Relaxed structures from a DFT study of Si2H6 adsorbed on Ir(211) precovered with 1.6 hfac per nm²

They can include metastable forms and reference structures, such as a clean host or a free molecule. Learned potentials proposed many of the starting structures, and made any amorphous part.

A slab (C15F18H9Ir120O6Si2), relaxed in rev-vdW-DF2 with the first 60 atoms held:
170
Lattice="13.643 0 0 -2.7286 13.3674 0 0 0 30" pbc="T T F"
Ir 6.822 0 6
Ir -0.273 1.337 6
Ir 6.276 2.674 6
Ir -0.819 4.01 6
Ir 5.73 5.347 6
Ir -1.364 6.684 6
Ir 5.184 8.02 6
Ir -1.91 9.357 6
Ir 4.639 10.694 6
Ir -2.456 12.031 6
Ir 2.183 0.446 6.788
Ir 8.732 1.782 6.788
Ir 1.637 3.119 6.788
Ir 8.186 4.456 6.788
Ir 1.091 5.792 6.788
Ir 7.64 7.129 6.788
Ir 0.546 8.466 6.788
Ir 7.094 9.803 6.788
Ir 0 11.139 6.788
Ir 6.549 12.476 6.788
Ir 11.187 0.891 7.575
Ir 4.093 2.228 7.575
Ir 10.642 3.565 7.575
Ir 3.547 4.901 7.575
Ir 10.096 6.238 7.575
Ir 3.002 7.575 7.575
Ir 9.55 8.912 7.575
Ir 2.456 10.248 7.575
Ir 9.004 11.585 7.575
Ir 1.91 12.922 7.575
Ir 0 0 8.363
Ir 6.549 1.337 8.363
Ir -0.546 2.674 8.363
Ir 6.003 4.01 8.363
Ir -1.091 5.347 8.363
Ir 5.457 6.684 8.363
Ir -1.637 8.02 8.363
Ir 4.912 9.357 8.363
Ir -2.183 10.694 8.363
Ir 4.366 12.031 8.363
Ir 9.004 0.446 9.151
Ir 1.91 1.782 9.151
Ir 8.459 3.119 9.151
Ir 1.364 4.456 9.151
Ir 7.913 5.792 9.151
Ir 0.819 7.129 9.151
Ir 7.367 8.466 9.151
Ir 0.273 9.803 9.151
Ir 6.822 11.139 9.151
Ir -0.273 12.476 9.151
Ir 4.366 0.891 9.938
Ir 10.914 2.228 9.938
Ir 3.82 3.565 9.938
Ir 10.369 4.901 9.938
Ir 3.274 6.238 9.938
Ir 9.823 7.575 9.938
Ir 2.729 8.912 9.938
Ir 9.277 10.248 9.938
Ir 2.183 11.585 9.938
Ir 8.732 12.922 9.938
Ir 6.79 0 10.719
Ir 13.343 1.331 10.717
Ir 6.248 2.667 10.719
Ir 12.793 4.004 10.716
Ir 5.699 5.339 10.72
Ir 12.25 6.677 10.716
Ir 5.161 8.012 10.718
Ir 11.707 9.348 10.714
Ir 4.614 10.688 10.713
Ir 11.151 12.024 10.713
Ir 7.076 9.797 11.446
Ir 2.146 0.434 11.464
Ir 8.709 1.782 11.457
Ir 1.605 3.114 11.459
Ir 8.155 4.45 11.456
Ir 1.058 5.79 11.456
Ir 7.617 7.119 11.453
Ir 0.526 8.458 11.451
Ir -0.036 11.128 11.455
Ir 6.516 12.47 11.465
Ir 11.191 0.907 12.288
Ir 4.092 2.232 12.264
Ir 10.636 3.57 12.332
Ir 3.546 4.937 12.3
Ir 10.102 6.234 12.303
Ir 3.008 7.582 12.303
Ir 9.555 8.912 12.266
Ir 2.464 10.245 12.265
Ir 9.019 11.583 12.321
Ir 1.925 12.896 12.296
Ir -0.542 2.679 13.105
Ir 5.991 4.004 13.137
Ir -1.09 5.346 13.123
Ir 5.471 6.694 13.143
Ir -1.62 8.025 13.122
Ir 4.925 9.372 13.112
Ir -2.178 10.701 13.115
Ir 4.369 12.027 13.11
Ir 10.912 13.362 13.114
Ir 6.556 1.334 13.151
Ir 8.963 0.439 13.765
Ir 1.88 1.776 13.787
Ir 8.413 3.117 13.779
Ir 1.348 4.447 13.775
Ir 7.863 5.762 13.766
Ir 0.776 7.104 13.766
Ir 7.32 8.467 13.756
Ir 0.236 9.803 13.761
Ir 6.841 11.136 13.776
Ir -0.262 12.472 13.787
Ir 4.264 0.901 14.505
Ir 3.725 3.519 14.503
Ir 10.295 4.895 14.55
Ir 10.855 2.222 14.614
Ir 3.21 6.213 14.553
Ir 9.745 7.565 14.555
Ir 2.667 8.902 14.562
Ir 9.192 10.208 14.568
Ir 2.094 11.57 14.581
Ir 8.673 12.909 14.554
O 0.187 1.332 16.292
C 10.234 8.464 16.401
C 3.179 9.816 16.401
O 9.818 9.752 16.422
O 2.732 11.098 16.421
F 5.416 10.638 16.481
O 8.528 13.326 16.491
C 10.787 1.225 16.564
C 11.666 2.38 16.606
O 10.086 5.143 16.599
O 3.026 6.447 16.606
C 9.206 7.397 16.604
C 2.188 8.725 16.62
F -1.177 9.277 16.622
C 13.138 2.252 16.69
F 8.566 0.396 16.85
F -0.112 4.627 16.79
F 12.175 7.114 16.799
F 5.136 8.493 16.844
H 8.248 7.82 16.938
C 11.613 8.318 17.048
H 1.222 9.118 16.962
C 4.581 9.723 17.011
H 11.255 3.257 17.113
C 9.493 6.092 17.174
C 2.504 7.42 17.199
C 9.465 1.279 17.342
F 8.897 2.506 17.325
C 0.176 3.453 17.421
F 1.507 3.319 17.464
H 11.161 12.034 17.579
H 7.604 11.112 17.95
F 4.518 9.957 18.342
F 7.666 5.275 18.418
F 11.507 8.446 18.394
F 9.69 0.949 18.637
C 8.929 5.751 18.567
F -0.289 3.551 18.689
F 0.708 7.108 18.702
C 2.064 7.156 18.655
Si 10.475 12.258 18.885
H 12.889 0.346 19.03
F 2.547 6 19.121
Si 8.517 10.986 19.121
F 9.669 4.815 19.179
H 8.856 9.542 19.302
F 8.872 6.842 19.352
F 2.469 8.159 19.461
H -2.225 11.892 19.987
H 7.784 11.436 20.344

A slab (C15F18H9Ir120O6Si2), relaxed in rev-vdW-DF2 with the first 60 atoms held:
170
Lattice="13.643 0 0 -2.7286 13.3674 0 0 0 30" pbc="T T F"
Ir 6.822 0 6
Ir -0.273 1.337 6
Ir 6.276 2.674 6
Ir -0.819 4.01 6
Ir 5.73 5.347 6
Ir -1.364 6.684 6
Ir 5.184 8.02 6
Ir -1.91 9.357 6
Ir 4.639 10.694 6
Ir -2.456 12.031 6
Ir 2.183 0.446 6.788
Ir 8.732 1.782 6.788
Ir 1.637 3.119 6.788
Ir 8.186 4.456 6.788
Ir 1.091 5.792 6.788
Ir 7.64 7.129 6.788
Ir 0.546 8.466 6.788
Ir 7.094 9.803 6.788
Ir 0 11.139 6.788
Ir 6.549 12.476 6.788
Ir 11.187 0.891 7.575
Ir 4.093 2.228 7.575
Ir 10.642 3.565 7.575
Ir 3.547 4.901 7.575
Ir 10.096 6.238 7.575
Ir 3.002 7.575 7.575
Ir 9.55 8.912 7.575
Ir 2.456 10.248 7.575
Ir 9.004 11.585 7.575
Ir 1.91 12.922 7.575
Ir 0 0 8.363
Ir 6.549 1.337 8.363
Ir -0.546 2.674 8.363
Ir 6.003 4.01 8.363
Ir -1.091 5.347 8.363
Ir 5.457 6.684 8.363
Ir -1.637 8.02 8.363
Ir 4.912 9.357 8.363
Ir -2.183 10.694 8.363
Ir 4.366 12.031 8.363
Ir 9.004 0.446 9.151
Ir 1.91 1.782 9.151
Ir 8.459 3.119 9.151
Ir 1.364 4.456 9.151
Ir 7.913 5.792 9.151
Ir 0.819 7.129 9.151
Ir 7.367 8.466 9.151
Ir 0.273 9.803 9.151
Ir 6.822 11.139 9.151
Ir -0.273 12.476 9.151
Ir 4.366 0.891 9.938
Ir 10.914 2.228 9.938
Ir 3.82 3.565 9.938
Ir 10.369 4.901 9.938
Ir 3.274 6.238 9.938
Ir 9.823 7.575 9.938
Ir 2.729 8.912 9.938
Ir 9.277 10.248 9.938
Ir 2.183 11.585 9.938
Ir 8.732 12.922 9.938
Ir 6.79 0 10.719
Ir 13.343 1.331 10.717
Ir 6.248 2.667 10.719
Ir 12.793 4.004 10.716
Ir 5.699 5.339 10.72
Ir 12.25 6.676 10.716
Ir 5.161 8.012 10.718
Ir 11.707 9.348 10.714
Ir 4.614 10.688 10.713
Ir 11.151 12.024 10.713
Ir 7.076 9.797 11.446
Ir 2.147 0.433 11.464
Ir 8.709 1.782 11.457
Ir 1.605 3.114 11.459
Ir 8.155 4.45 11.456
Ir 1.058 5.79 11.456
Ir 7.617 7.119 11.453
Ir 0.526 8.458 11.451
Ir -0.036 11.128 11.455
Ir 6.516 12.47 11.465
Ir 11.191 0.907 12.288
Ir 4.092 2.232 12.264
Ir 10.636 3.57 12.333
Ir 3.546 4.937 12.3
Ir 10.102 6.234 12.303
Ir 3.008 7.582 12.303
Ir 9.555 8.912 12.266
Ir 2.464 10.245 12.265
Ir 9.019 11.582 12.321
Ir 1.926 12.896 12.296
Ir -0.542 2.679 13.106
Ir 5.991 4.004 13.137
Ir -1.09 5.346 13.123
Ir 5.471 6.694 13.143
Ir -1.62 8.025 13.122
Ir 4.925 9.371 13.112
Ir -2.178 10.7 13.115
Ir 4.369 12.027 13.11
Ir 10.912 13.362 13.114
Ir 6.556 1.334 13.151
Ir 8.963 0.439 13.765
Ir 1.88 1.776 13.787
Ir 8.413 3.117 13.779
Ir 1.348 4.447 13.775
Ir 7.863 5.762 13.766
Ir 0.776 7.104 13.766
Ir 7.32 8.466 13.756
Ir 0.236 9.803 13.761
Ir 6.841 11.135 13.775
Ir -0.262 12.472 13.787
Ir 4.264 0.9 14.505
Ir 3.725 3.519 14.503
Ir 10.296 4.895 14.55
Ir 10.855 2.222 14.614
Ir 3.21 6.213 14.553
Ir 9.746 7.565 14.555
Ir 2.666 8.901 14.562
Ir 9.192 10.208 14.568
Ir 2.094 11.57 14.581
Ir 8.673 12.909 14.554
O 0.182 1.315 16.291
C 10.237 8.464 16.4
C 3.177 9.813 16.402
O 9.819 9.753 16.42
O 2.731 11.096 16.421
F 5.415 10.63 16.478
O 8.521 13.324 16.49
C 10.783 1.225 16.564
C 11.668 2.375 16.606
O 10.09 5.143 16.599
O 3.019 6.446 16.605
C 9.21 7.397 16.605
C 2.184 8.725 16.621
F -1.175 9.281 16.617
C 13.139 2.239 16.69
F -0.102 4.613 16.808
F 12.179 7.117 16.8
F 8.56 0.401 16.851
H 8.252 7.819 16.94
F 5.13 8.488 16.85
C 11.616 8.321 17.046
H 1.217 9.12 16.961
C 4.579 9.72 17.012
H 11.261 3.255 17.113
C 9.501 6.093 17.176
C 2.493 7.417 17.197
C 9.462 1.283 17.342
F 8.897 2.511 17.323
C 0.187 3.432 17.424
F 1.518 3.292 17.454
H 11.159 12.026 17.583
H 7.601 11.105 17.938
F 4.516 9.961 18.342
F 7.673 5.301 18.434
F 11.511 8.453 18.392
F 9.686 0.954 18.637
C 8.946 5.756 18.573
F -0.266 3.519 18.697
F 0.698 7.221 18.725
C 2.052 7.153 18.653
Si 10.468 12.25 18.887
H 12.882 0.338 19.03
F 2.442 5.949 19.082
Si 8.508 10.98 19.114
F 9.676 4.805 19.174
H 8.845 9.536 19.299
F 8.915 6.845 19.363
F 2.557 8.096 19.475
H -2.236 11.884 19.992
H 7.769 11.432 20.333

A slab (C15F18H9Ir120O6Si2), relaxed in rev-vdW-DF2 with the first 60 atoms held:
170
Lattice="13.643 0 0 -2.7286 13.3674 0 0 0 30" pbc="T T F"
Ir 6.822 0 6
Ir -0.273 1.337 6
Ir 6.276 2.674 6
Ir -0.819 4.01 6
Ir 5.73 5.347 6
Ir -1.364 6.684 6
Ir 5.184 8.02 6
Ir -1.91 9.357 6
Ir 4.639 10.694 6
Ir -2.456 12.031 6
Ir 2.183 0.446 6.788
Ir 8.732 1.782 6.788
Ir 1.637 3.119 6.788
Ir 8.186 4.456 6.788
Ir 1.091 5.792 6.788
Ir 7.64 7.129 6.788
Ir 0.546 8.466 6.788
Ir 7.094 9.803 6.788
Ir 0 11.139 6.788
Ir 6.549 12.476 6.788
Ir 11.187 0.891 7.575
Ir 4.093 2.228 7.575
Ir 10.642 3.565 7.575
Ir 3.547 4.901 7.575
Ir 10.096 6.238 7.575
Ir 3.002 7.575 7.575
Ir 9.55 8.912 7.575
Ir 2.456 10.248 7.575
Ir 9.004 11.585 7.575
Ir 1.91 12.922 7.575
Ir 0 0 8.363
Ir 6.549 1.337 8.363
Ir -0.546 2.674 8.363
Ir 6.003 4.01 8.363
Ir -1.091 5.347 8.363
Ir 5.457 6.684 8.363
Ir -1.637 8.02 8.363
Ir 4.912 9.357 8.363
Ir -2.183 10.694 8.363
Ir 4.366 12.031 8.363
Ir 9.004 0.446 9.151
Ir 1.91 1.782 9.151
Ir 8.459 3.119 9.151
Ir 1.364 4.456 9.151
Ir 7.913 5.792 9.151
Ir 0.819 7.129 9.151
Ir 7.367 8.466 9.151
Ir 0.273 9.803 9.151
Ir 6.822 11.139 9.151
Ir -0.273 12.476 9.151
Ir 4.366 0.891 9.938
Ir 10.914 2.228 9.938
Ir 3.82 3.565 9.938
Ir 10.369 4.901 9.938
Ir 3.274 6.238 9.938
Ir 9.823 7.575 9.938
Ir 2.729 8.912 9.938
Ir 9.277 10.248 9.938
Ir 2.183 11.585 9.938
Ir 8.732 12.922 9.938
Ir 6.791 0 10.717
Ir 13.344 1.335 10.717
Ir 6.248 2.669 10.714
Ir 12.789 4.004 10.723
Ir 5.698 5.34 10.719
Ir 12.25 6.676 10.72
Ir 5.161 8.011 10.716
Ir 11.707 9.347 10.712
Ir 4.613 10.687 10.712
Ir 11.15 12.024 10.712
Ir 7.077 9.8 11.444
Ir 2.152 0.434 11.457
Ir 8.709 1.783 11.456
Ir 1.604 3.118 11.455
Ir 8.156 4.451 11.453
Ir 1.056 5.788 11.461
Ir 7.617 7.121 11.454
Ir 0.526 8.457 11.452
Ir -0.039 11.128 11.454
Ir 6.518 12.47 11.458
Ir 11.197 0.903 12.284
Ir 4.093 2.235 12.258
Ir 10.634 3.57 12.345
Ir 3.54 4.938 12.3
Ir 10.103 6.233 12.306
Ir 3.006 7.581 12.301
Ir 9.555 8.911 12.265
Ir 2.46 10.243 12.261
Ir 9.018 11.592 12.332
Ir 1.927 12.895 12.293
Ir 6.549 1.335 13.14
Ir 13.095 2.672 13.126
Ir 5.983 4.008 13.135
Ir 12.55 5.342 13.136
Ir 5.471 6.696 13.144
Ir -1.619 8.026 13.122
Ir 4.918 9.366 13.103
Ir -2.178 10.7 13.115
Ir 4.373 12.027 13.112
Ir -2.725 13.364 13.087
Ir 8.96 0.432 13.739
Ir 1.885 1.777 13.772
Ir 8.392 3.128 13.773
Ir 1.344 4.443 13.783
Ir 7.86 5.761 13.766
Ir 0.776 7.103 13.768
Ir 7.317 8.474 13.755
Ir 0.235 9.805 13.762
Ir 6.846 11.132 13.769
Ir -0.258 12.471 13.784
Ir 4.264 0.903 14.5
Ir 3.725 3.518 14.501
Ir 9.748 7.568 14.547
Ir 10.785 2.215 14.616
Ir 10.286 4.891 14.566
Ir 3.212 6.212 14.554
Ir 2.67 8.905 14.553
Ir 9.197 10.203 14.567
Ir 2.102 11.575 14.577
Ir 8.681 12.895 14.618
O 13.009 0.214 16.026
C 10.246 8.466 16.393
C 3.211 9.816 16.38
O 9.856 9.763 16.41
O 2.785 11.103 16.404
O 7.682 13.222 16.359
C 10.32 1.192 16.491
C 12.784 1.294 16.62
C 11.533 2.014 16.627
O 10.048 5.168 16.629
O 3.035 6.464 16.604
C 9.186 7.43 16.586
C 2.197 8.741 16.607
F 5.448 10.635 16.583
F -1.163 9.252 16.678
F 12.175 7.089 16.802
F 5.166 8.471 16.771
F 7.997 0.857 16.851
H 8.235 7.882 16.899
H 1.246 9.158 16.962
C 4.602 9.682 17.013
C 11.612 8.29 17.063
F 1.449 1.224 17.249
H 11.483 2.942 17.204
C 9.422 6.121 17.161
C 2.502 7.441 17.187
C 9.066 1.547 17.301
F 8.762 2.859 17.257
F 0.454 3.171 17.261
C 0.29 1.848 17.491
F 7.453 5.402 18.236
F 11.478 8.386 18.412
F 4.496 9.808 18.361
C 8.72 5.814 18.5
F 9.257 1.213 18.601
F 0.911 6.385 18.576
C 2.038 7.141 18.624
F -0.023 1.683 18.797
H 12.239 4.737 18.937
F 9.345 4.855 19.194
F 2.973 6.459 19.304
F 8.642 6.921 19.267
F 1.752 8.273 19.296
Si 12.456 4.566 20.407
H 0.222 4.124 20.624
H 11.536 3.491 20.886
H -0.628 7.626 21.104
H 10.666 7.055 21.313
Si 12.057 6.572 21.552
H 12.24 6.353 23.017

A slab (C15F18H9Ir120O6Si2), relaxed in rev-vdW-DF2 with the first 60 atoms held:
170
Lattice="13.643 0 0 -2.7286 13.3674 0 0 0 30" pbc="T T F"
Ir 6.822 0 6
Ir -0.273 1.337 6
Ir 6.276 2.674 6
Ir -0.819 4.01 6
Ir 5.73 5.347 6
Ir -1.364 6.684 6
Ir 5.184 8.02 6
Ir -1.91 9.357 6
Ir 4.639 10.694 6
Ir -2.456 12.031 6
Ir 2.183 0.446 6.788
Ir 8.732 1.782 6.788
Ir 1.637 3.119 6.788
Ir 8.186 4.456 6.788
Ir 1.091 5.792 6.788
Ir 7.64 7.129 6.788
Ir 0.546 8.466 6.788
Ir 7.094 9.803 6.788
Ir 0 11.139 6.788
Ir 6.549 12.476 6.788
Ir 11.187 0.891 7.575
Ir 4.093 2.228 7.575
Ir 10.642 3.565 7.575
Ir 3.547 4.901 7.575
Ir 10.096 6.238 7.575
Ir 3.002 7.575 7.575
Ir 9.55 8.912 7.575
Ir 2.456 10.248 7.575
Ir 9.004 11.585 7.575
Ir 1.91 12.922 7.575
Ir 0 0 8.363
Ir 6.549 1.337 8.363
Ir -0.546 2.674 8.363
Ir 6.003 4.01 8.363
Ir -1.091 5.347 8.363
Ir 5.457 6.684 8.363
Ir -1.637 8.02 8.363
Ir 4.912 9.357 8.363
Ir -2.183 10.694 8.363
Ir 4.366 12.031 8.363
Ir 9.004 0.446 9.151
Ir 1.91 1.782 9.151
Ir 8.459 3.119 9.151
Ir 1.364 4.456 9.151
Ir 7.913 5.792 9.151
Ir 0.819 7.129 9.151
Ir 7.367 8.466 9.151
Ir 0.273 9.803 9.151
Ir 6.822 11.139 9.151
Ir -0.273 12.476 9.151
Ir 4.366 0.891 9.938
Ir 10.914 2.228 9.938
Ir 3.82 3.565 9.938
Ir 10.369 4.901 9.938
Ir 3.274 6.238 9.938
Ir 9.823 7.575 9.938
Ir 2.729 8.912 9.938
Ir 9.277 10.248 9.938
Ir 2.183 11.585 9.938
Ir 8.732 12.922 9.938
Ir 6.79 0 10.719
Ir 13.343 1.332 10.718
Ir 6.248 2.668 10.718
Ir 12.792 4.004 10.718
Ir 5.699 5.339 10.72
Ir 12.25 6.676 10.717
Ir 5.161 8.012 10.717
Ir 11.707 9.349 10.714
Ir 4.614 10.688 10.712
Ir 11.151 12.024 10.714
Ir 7.076 9.798 11.445
Ir 2.147 0.433 11.463
Ir 8.709 1.783 11.457
Ir 1.606 3.114 11.459
Ir 8.155 4.45 11.455
Ir 1.058 5.789 11.457
Ir 7.617 7.12 11.453
Ir 0.526 8.458 11.451
Ir -0.037 11.128 11.455
Ir 6.516 12.47 11.465
Ir 11.191 0.907 12.289
Ir 4.093 2.233 12.263
Ir 10.636 3.57 12.335
Ir 3.545 4.937 12.3
Ir 10.101 6.233 12.303
Ir 3.008 7.582 12.302
Ir 9.555 8.914 12.265
Ir 2.464 10.245 12.264
Ir 9.017 11.584 12.322
Ir 1.926 12.895 12.296
Ir 6.555 1.335 13.15
Ir -0.541 2.678 13.112
Ir 5.989 4.005 13.137
Ir -1.09 5.345 13.124
Ir 5.471 6.695 13.142
Ir -1.619 8.026 13.121
Ir 4.925 9.373 13.113
Ir -2.178 10.701 13.114
Ir 4.369 12.028 13.11
Ir 10.91 13.363 13.119
Ir 8.96 0.438 13.762
Ir 1.881 1.775 13.783
Ir 8.409 3.12 13.778
Ir 1.347 4.446 13.777
Ir 7.861 5.764 13.766
Ir 0.776 7.103 13.766
Ir 7.32 8.468 13.756
Ir 0.236 9.804 13.761
Ir 6.838 11.133 13.776
Ir -0.263 12.472 13.787
Ir 4.263 0.901 14.505
Ir 3.724 3.518 14.502
Ir 10.846 2.22 14.612
Ir 10.292 4.896 14.552
Ir 3.21 6.212 14.553
Ir 9.749 7.568 14.551
Ir 2.667 8.901 14.559
Ir 9.194 10.21 14.568
Ir 2.095 11.571 14.581
Ir 8.675 12.912 14.557
O 0.097 1.202 16.416
C 10.256 8.47 16.392
C 3.187 9.812 16.394
O 9.856 9.762 16.409
O 2.746 11.096 16.418
F 5.42 10.646 16.535
O 8.397 13.307 16.485
C 10.699 1.219 16.562
C 11.612 2.346 16.618
O 10.077 5.15 16.602
O 3.03 6.448 16.606
C 9.216 7.413 16.599
C 2.191 8.725 16.617
F -1.152 9.268 16.637
C 13.076 2.169 16.741
F -0.154 4.546 16.788
F 12.188 7.103 16.776
F 5.148 8.486 16.797
F 8.464 0.431 16.853
H 8.265 7.848 16.936
C 11.632 8.306 17.043
H 1.228 9.123 16.965
C 4.585 9.703 17.01
H 11.218 3.24 17.111
C 9.492 6.108 17.172
C 2.506 7.422 17.198
C 9.371 1.317 17.325
F 8.82 2.55 17.266
F 1.473 3.24 17.442
C 0.142 3.382 17.427
H 7.578 9.722 18.229
F 7.648 5.341 18.423
F 11.519 8.411 18.39
F 4.502 9.875 18.352
F 9.582 1.027 18.632
C 8.923 5.786 18.567
C 2.059 7.151 18.65
H 8.876 11.741 18.601
F -0.292 3.5 18.706
F 0.712 6.977 18.667
F 9.64 4.835 19.183
F 2.636 6.055 19.152
F 8.894 6.883 19.347
Si 8.185 10.604 19.274
F 2.348 8.202 19.443
H 9.196 9.795 20.02
H 5.486 12.156 20.004
Si 6.515 11.361 20.735
H 5.844 10.198 21.389
H 7.117 12.221 21.798
